{"compound": "C4H12AgNSe5", "space_group": "Cc", "method": "r2SCAN+rVV10", "atomic volume [Å³ per atom]": 13.5}
{"compound": "Cs5PaS5", "space_group": "C2", "method": "r2SCAN+rVV10 shifted to the HSE06 gap", "static refractive index n(0)": 1.97, "electronic part of the relative permittivity (ε_el)": 3.88, "real refractive index (589 nm)": 2.06, "Δn(λ → ∞)": 0.069, "optical birefringence at 589 nm": 0.084, "Abbe number": 13}